Calculated properties

C substituting for O, with H added, near the a-HfO2/a-InGa3Zn2O8 interface, z = 1.9 Å into amorphous InGa3Zn2O8, with z = 0 at interface 1
functional: HSE06
remark: one site in one model; the passivant doesn't stay bonded at the defect; this method missed its lab check
isotropic part of the C-13 hyperfine tensor on the atom with the most spin, charge state +4: 126.9 MHz

antipolar orthorhombic Pbca Hf0.5Zr0.5O2 with a zinc cation fraction of 3.12% and a compensating oxygen-vacancy concentration of 1.56% of O sites, in-plane lattice fixed to the polar phase's (111) plane at -2% biaxial strain, most stable orientation of this phase, one Zr16Hf15ZnO63 special quasirandom structure
functional: r2SCAN+rVV10
average Bader charge per Zn atom: 1.37 e
average Bader charge per Hf atom: 2.72 e
average Bader charge per Zr atom: 2.69 e
average Bader charge per O atom: -1.35 e

diamond-cubic germanium (Fd-3m), complex of Sn at a substitutional site and N at a substitutional site (Sn_Ge–N_Ge), at the measured lattice, charge -1, Cs symmetry, local vibrational mode: the highest of 2
functional: PBEsol
remark: the structure may be metastable in r2SCAN
vibrational wavenumber in the harmonic approximation using a cell with 64 sites and a single k point: 607 cm-1

a-InGaO (In:Ga = 1:2), O atom (bonded to 1 In and 2 Ga; 3.16 Å from the defect) at an O vacancy (charge +2; the missing O was bonded to 1 In and 2 Ga; nearest metals Ga at 2.4 Å, In at 2.5 Å, Ga at 2.5 Å, In at 3.1 Å and Ga at 3.6 Å)
functional: r2SCAN
remark: not checked against measurements; a learned potential made the glass; includes a lasting rearrangement of the glass; without the cell's charged background, about 0.2 eV higher per unit of positive charge; with the core hole its sign may differ
initial-state O 1s core-level shift (CLS) from the mean O binding energy in the defect-free film: 0.27 eV
defect-induced initial-state shift in the O 1s binding energy of the same atom: 0.26 eV

Si3N4 on the polar planes of GaN, N atom (bonded to 1 H at 1.04 Å, 1 N at 1.52 Å and 2 Si at 1.93 to 1.96 Å; 1.5 Å from the defect's centre; 2.2 Å into the amorphous Si3N4 from the interface at the Ga face (0001) of GaN) at an N dangling bond (backed by two Si and one Ga) (charge +1; 1.4 Å into the amorphous Si3N4 from the interface at the Ga face (0001) of GaN) in a stack
functional: PBEsol ΔSCF on HSE06 geometries
remark: atoms' shifts narrowly missed their lab check; one small model of the interface
N 1s chemical shift relative to the same atom in the absence of the defect: 3.03 eV
contribution of initial-state effects to the nitrogen 1s XPS shift compared with the same atom without the defect: 3.47 eV
final-state contribution to the N 1s core-level shift relative to the same atom without the defect: -0.44 eV

sphalerite zinc telluride, Sb atom occupying a Zn lattice site (Sb_Zn), charge state +1, free-carrier scattering neglected, defect concentration 1 × 10²⁰ cm⁻³
functional: HSE06 (partly with r2SCAN force constants) + T-matrix and Boltzmann transport
remark: the same calculation in r2SCAN missed its lab check on dopants that give free carriers; the defect's scattering is probably a little low; from a small supercell, whose images affect the defect strongly
mean phonon scattering rate at 0.5 THz due solely to defect-induced IFC changes: 1.8 ns⁻¹
mean phonon scattering rate at 1 THz due solely to defect-induced IFC changes: 180 ns⁻¹
mean phonon scattering rate at 1.5 THz due solely to defect-induced IFC changes: 63 ns⁻¹
mean phonon scattering rate at 2 THz due solely to defect-induced IFC changes: 38 ns⁻¹

C2H5 adsorbed on Ir(111) precovered with 1.9 (MeCp) per nm², 1.61 nm² cell
functional: rev-vdW-DF2
remark: this method missed its lab check on clean surfaces; the clean surface's cell may differ in width
adsorption energy difference from the bare surface (positive if weaker): 0.08 eV

Si2N2O (disilicon dinitride oxide) (Cmc2_1), complex of a H interstitial and an Al atom occupying a Si lattice site (H_i–Al_Si), ground-state structure at each charge state q
functional: HSE06
remark: the supercell may bias an open shell's anisotropy; not checked against measurements
formation energy shift per percent of tensile biaxial (001) strain, q = +1, at E_F = E_V: -31 meV/%
dE_f/dε (uniaxial stress ∥ [100], tensile ε > 0, q = +1, E_F = E_VBM): -12 meV/%

a-In–Ga–Zn–O with cation ratio In:Ga:Zn = 1:2:1, O atom (bonded to 1 In, 2 Ga and 1 Zn; 2.54 Å from the defect) at interstitial H (charge +1; as a hydroxyl; nearest metals Zn at 2.3 Å, In at 2.4 Å, Ga at 2.6 Å, In at 2.6 Å and Ga at 2.8 Å)
functional: r2SCAN
remark: not checked against measurements; a learned potential made the glass; without the cell's charged background, about 0.2 eV higher per unit of positive charge; with the core hole its sign may differ
initial-state O 1s core-level shift (CLS) from the mean O binding energy in the defect-free film: 0.73 eV
defect-induced initial-state shift in the O 1s binding energy of the same atom: 0.04 eV

wurtzite gallium mononitride (P6_3mc), complex of a Fe atom occupying a Ga lattice site and a Ca atom occupying a Ga lattice site (Fe_Ga–Ca_Ga), ground-state structure at each charge state q
functional: HSEsol
remark: not checked against measurements
lowest principal value of the force dipole tensor at defect charge q = +1, Fermi level at the top of the valence band (positive when it dilates the crystal): 8.4 eV
P_2 (principal elastic dipole components ordered P_1 ≤ P_2 ≤ P_3, positive = expansive), q = +1, E_F = E_VBM: 16.2 eV
highest elastic dipole principal value for the defect with charge +1, Fermi level at the top of the valence band (expansion positive): 17.5 eV

ZrC (zirconium(IV) carbide) (Fm-3m), Li atom occupying a Zr lattice site (Li_Zr), element-rich limits at μ_i = μ_i(pure element) or where a vacancy formation energy reaches zero, other compounds neglected
functional: r2SCAN
remark: not checked against measurements
dissolution energy of Li from bulk Li (Zr-rich): 5.32 eV
dissolution energy of Li from bulk Li (C-rich): 4.18 eV

α-cristobalite SiO2(101) slab terminated by 2.4 Me3SiO and 2.4 OH groups per nm² of surface, C atom (in a molecule with no bond to the surface; bonded to 2 C; one of 2 alike) of intact adsorbed 3-hexyne, at a coverage of 0.61/nm²
functional: r2SCAN on r2SCAN+rVV10 geometries
remark: one of several forms of this termination; at best metastable, as a reacted form is lower
ground-state q_Bader(C): -0.01 e
Bader charge on C in the core-hole state, including the charge of the hole: -1.29 e
gain in QTAIM electron population of the adsorbate due to the core hole (exaggerates the charge transfer): 0.10

InGaZnO4 (indium gallium zinc oxide) (P2/m), complex of a Ga-site vacancy and a Si atom occupying a Ga lattice site (V_Ga–Si_Ga), no cation disorder, net spin moment per supercell 1 μB in charge state +1 and 0 μB in charge state 0
functional: DD-r2SCAN
remark: one charge is never the lowest (negative U); from an extrapolated curve; such barriers missed their lab check, and real ones can be far lower
ΔE_b for hole capture, q = 0 (classical, from potential energy curves along the configuration coordinate): 0.11 eV

dissociation of adsorbed Rh(CO)2 into adsorbed Rh(CO) and CO on mixed Al/Rh-terminated RhAl(110) precovered with 11.9 aluminum atoms per nm², slab area 1.01 × 10⁻¹⁴ cm² per cell
functional: optB88-vdW//rev-vdW-DF2
remark: the same calculation in rev-vdW-DF2 missed its lab check on clean surfaces' barriers; the surface itself rearranges; the barrier may be too high, as the path starts above the reactants' lowest state
reverse activation barrier from the separately adsorbed products: 1.06 eV

the gas-phase reaction MoO2Br2 + Si(NH2)(OSiH3)3 → MoO(OSi(OSiH3)3)(NH2)Br2, second reactant: a molecular model of an amino group on oxide; surface modeled: silicon oxynitride
functional: PW6B95-D3(BJ)//ωB97X-D3(BJ)
remark: not checked against measurements; another of the model's groups binds in the highest saddle, which may lie too low
activation enthalpy at 298 K relative to the separated reactants on the singlet surface: -8.0 kJ mol⁻¹

a-InZnO (In:Zn = 1:3), Zn atom (bonded to 4 O at 1.90 to 2.05 Å) (the higher in coupling of 2 such), defect-free, melt-quenched sample 6
functional: HSE06 on r2SCAN geometries
remark: such values missed their lab check; a learned potential made the glass
C_Q(⁶⁷Zn): 22.2 MHz

CH3CH2OH on Ru(0001) with 9.8 preadsorbed CO per nm², slab area 1.02 × 10⁻¹⁴ cm² per cell
functional: rev-vdW-DF2
total net Bader charge summed over the adsorbate atoms: 0.14 e
adsorption-induced work function shift Δφ: -0.73 eV
ω_max of the adsorbate (harmonic): 3431 cm-1

a-GaZnO (Ga:Zn = 1:1), Zn atom (bonded to 4 O; 3.26 Å from the defect) at an O vacancy (charge 0; the missing O was bonded to 2 Ga and 1 Zn; nearest metals Ga at 1.5 Å, Ga at 1.6 Å, Zn at 2.3 Å, Zn at 3.3 Å and Ga at 3.6 Å)
functional: r2SCAN
remark: such values missed their lab check; a learned potential made the glass
C_Q(⁶⁷Zn): 18.1 MHz
asymmetry η_Q of the quadrupole coupling tensor: 0.14

AlN(0001) with a 3:4 ratio of adsorbed F to top-layer Al, Cl atom (bonded to Al) of intact adsorbed AlCl3, at a coverage of 1.00/nm²
functional: r2SCAN ΔSCF on r2SCAN+rVV10 geometries
remark: not checked against measurements; the slab has an unscreened polarization field; partly dissociated, with a bond stretched by over 18%; at best metastable, as a reacted form is lower; a bond of the surface opens
chemical shift ΔE_b of the chlorine 2p3/2 binding energy relative to chlorine bonded to aluminum in AlCl3 vapour: -1.20 eV
initial-state component of the Cl 2p3/2 binding energy shift with respect to Cl bound to Al in gaseous AlCl3: -0.30 eV
screening contribution to the Cl 2p3/2 binding energy shift with respect to Cl bound to Al in gaseous AlCl3: -0.90 eV

(Sc, P) co-doped rutile TiO2 with 1 Sc and 1 P on Ti sites in 16 formula units, lowest-energy arrangement found, fully relaxed cell, Fmm2
functional: r2SCAN+rVV10
remark: not checked against measurements
max. O displacement from ideal site: 0.23 Å

C substituting for O near the a-HfO2/a-InGaZn4O7 interface, z = 3.7 Å into amorphous InGaZn4O7, with z = 0 at interface 1
functional: HISS
remark: one site in one model; a metastable level in HSE06; the glass itself may hold the carrier; a nearby site is lower; a lower state of another sort isn't counted; includes a wider rearrangement of the stack; the same calculation in HSE06 missed its lab check
(+6/+5) charge transition level above the a-InGaZn4O7 VBM: 2.58 eV

oxygen interstitial (O_i) in a-In-Ga-Zn-O with In:Ga:Zn = 2:1:1, mean across sites
functional: DD-PBE0 + transition-state theory with r2SCAN prefactors
remark: a learned potential made the glass; not checked against measurements; it may sooner change its charge at most sites; a lower hop is often missed; leaves out hops that are too fast for the theory, which lowers the mean
decimal logarithm of the per-second rate at which the extra oxide ion moves on over the lowest barrier, charge -2, at 400 °C: 5.8

gaseous CrO2H(OiPr), name: hydrido(isopropoxo)dioxochromium
functional: binary-encounter-Bethe (BEB) theory on G0W0 levels//ωB97X-D3(BJ)
remark: not checked against measurements
total EI cross section (12 eV): 0.0673 Å²
total EI cross section (15 eV): 1.23 Å²
total EI cross section (20 eV): 4.61 Å²
total EI cross section (30 eV): 9.82 Å²
total EI cross section (50 eV): 14.7 Å²
total EI cross section (70 eV): 16.2 Å²

aqueous hydrolysis of the Si-O bond of SiF3-OPO(OH)2 (a cluster model of phosphosilicate glass) assisted by H3PO4, explicit solvation by 3 further H2O, 1 mol dm⁻³ etchant, by an associative mechanism
functional: r2SCAN-D4/SMD//B3LYP-D4
remark: this method missed its lab check; the change with temperature is unreliable
per-bond log10 TST rate (rate in s⁻¹) for 1 M etchant at T = 80 °C: 7.7
per-bond log10 TST rate (rate in s⁻¹) for 1 M etchant at T = 160 °C: 8.5

fluorinated α-Al2O3(0001) with 10.2×10¹⁴ F/cm², reaction Al* + 3 F* + H2O(g) → Al vacancy + AlF2(OH)(g) + HF(g) at a top Al atom (originally bonded to 3 F and 3 O), 1.37 nm² cell of a rebuilt version of the surface
functional: RPBE//r2SCAN+rVV10
remark: r2SCAN+rVV10 missed its lab check on which materials etch; the surface has many rebuilt forms, and lower ones may exist
ΔE_rxn per atom removed (overall reaction): 3.24 eV

Pd2Si (dipalladium silicide) (P-62m), Fe2P structure, under uniaxial tensile stress along [0001]
functional: r2SCAN
remark: past the first instability in r2SCAN
strain energy at 42.5% tensile strain: 506.7 meV atom⁻¹
strain energy at 45% tensile strain: 550.8 meV atom⁻¹
strain energy at 47.5% tensile strain: 594.3 meV atom⁻¹
strain energy at 50% tensile strain: 637.0 meV atom⁻¹

Al3Ru2 (I4/mmm), isolated 1.43 nm thick (001) slab, 10 atomic layers thick, Al surface and Ru subsurface layers on each side, 1.26 Å apart before relaxation
functional: r2SCAN
DOS at E_F: 0.193 states/(eV atom)

H-terminated Si0.5Ge0.5(100)-(2×1), one H per dimer atom, with F replacing H at 0.8 nm⁻², recoil ejection of SiF from the surface, Si at z_top − 1.57 Å (z_top = highest atom), SiF kicked as one unit along the outward normal, bonded to the surface via 2 Si-Si and 1 Si-Ge, A = 1.22 nm², T = 0 K
functional: r2SCAN molecular dynamics
remark: not checked against measurements; a weaker kick sends it skimming sideways, and might free it in the end; the threshold for a recoil of one of its atoms alone could be quite different
threshold energy for recoil ejection: 8.30 eV
ratio of threshold recoil energy to frozen-atom removal energy: 1.32

a-GaZnO (Ga:Zn = 1:2), Zn atom (bonded to 4 O; 3.46 Å from the defect) at an O vacancy (charge 0; the missing O was bonded to 1 Ga and 2 Zn; nearest metals Zn at 1.3 Å, Ga at 1.6 Å, Zn at 2.2 Å, Zn at 3.4 Å and Ga at 3.4 Å)
functional: LAK on r2SCAN geometries
remark: such values missed their lab check; a learned potential made the glass
C_Q(⁶⁷Zn): 23.4 MHz

amorphous Ga-Zn oxide (Ga:Zn = 2:1), Ga atom (bonded to 4 O; 3.11 Å from the defect) at interstitial H (charge -1; as H on metal; nearest metals Ga at 1.5 Å, Ga at 2.5 Å, Ga at 2.8 Å, Ga at 3.0 Å and Ga at 3.1 Å)
functional: LAK on r2SCAN geometries
remark: such values missed their lab check; a learned potential made the glass; usually not the lowest form at this charge
⁷¹Ga quadrupolar coupling constant C_Q: -14.1 MHz

gaseous As(NHMe)3, name: tris(methylamino)arsine
functional: binary-encounter-Bethe (BEB) theory on G0W0 levels//ωB97X-D3(BJ)
remark: not checked against measurements
total EI cross section (70 eV): 21.5 Å²
total EI cross section (100 eV): 20.8 Å²
total EI cross section (200 eV): 16.3 Å²
total EI cross section (500 eV): 9.49 Å²
total EI cross section (1000 eV): 5.73 Å²

CH3C(CH2)N(ads) → CH2C(CH2)N(ads) + H(ads) on Al/Cu-terminated η2-CuAl(001) in the b < c < a axis setting
functional: optB88-vdW//rev-vdW-DF2
remark: the same calculation in rev-vdW-DF2 missed its lab check; the barrier may be too low, as DFT didn't follow the whole path
E_a from the adsorbed reactant: 1.11 eV